Simulation summary

orthorhombic Nb$_{2}$Al$_{3}$Pt$_{3}$ (space group Pmmn, no. 59), (2+2) SL | r²SCAN+SOC (remark: doubtful: it includes the strain energy of another functional's geometry) | formation energy -0.60 eV per atom